Computed values

At the r2SCAN level, Ca2GaSnN3 (C2/m) shows a volume of 15.2 Å³/atom.
At the r2SCAN level, Sr2In3N2 (P21/m) shows a density of 5.87 g/cm³, an energy above competing phases of 32 meV/atom, a cohesive energy of 3.45 eV/atom and a states at Fermi level of 0.05 per eV per atom.
According to r2SCAN, MgFeCu2 (P1, #1) has a density of 6.39 g/cm³, an energy above competing phases of 38 meV/atom, a cohesive energy of 3.60 eV/atom and a states at Fermi level of 0.45 per eV per atom.
At the r²SCAN+rVV10 level, Al2O2(CO3) (Pca2_1, #29) shows a net magnetic moment of 0.00 μB/atom.